At the DFT (PBEsol) level, the (100) face of KBa2BiO5 (Immm, No. 71) (film 8.6 angstroms in thickness) shows an ionization potential (IP) of 4.13 eV.

At the MEAM (force field) level, Pd5Ni (P4/mmm) shows a cell volume per atom of 14.2 A^3/atom.

At the rMS-RPBEl level, a neutral vacant hafnium site (site 3 of 4) in Hf2Se3Te (P3m1, No. 156) (36-atom supercell, referenced to the pure elements) (remark: doubtful: it includes the strain energy of another functional's geometry) shows an energy of formation of 4.10 eV.

At the hybrid DFT (HSE06) level, a neutral silver-on-magnesium antisite defect in MgAgZn2Se4 (I-42m, No. 121) (32-atom supercell, referenced to the pure elements) (remark: doubtful: it includes the strain energy of another functional's geometry) shows an energy of formation of 2.81 eV.

At the SG4 level, the (100) face of Y2Pd2Cu3 (C2/m, No. 12) (film 13.3 angstroms in thickness) shows an electronic DOS in a window of about ±0.2 eV centered on the Fermi energy of 0.518 states/eV per atom.

At the SOGGA level, RuO2 (Pa-3, No. 205) shows an electronic DOS in a window of about ±0.4 eV centered on the Fermi energy of 0.544 states/eV per atom.

At the DFT (r2SCAN) level, MnAg7AuCu2 (Cm, No. 8) shows an electronic DOS in a window of about ±0.4 eV centered on the Fermi energy of 0.285 states/eV per atom, a spin polarization around the Fermi energy of -8.31 %, a maximum atom-resolved spin moment of 4.392 Bohr magnetons and an E_mix (ref. MnAu8Cu2 and MnAg8Cu2, both C2/m) of -17.15 meV atom⁻¹.

At the DFT (r2SCAN) level, a neutral vacant strontium site in SrHgO2 (R-3m, No. 166) (supercell of 28 atoms) shows a net spin magnetization integrated over the cell of 2 Bohr magnetons and a maximum atom-resolved spin moment of 0.175 Bohr magnetons.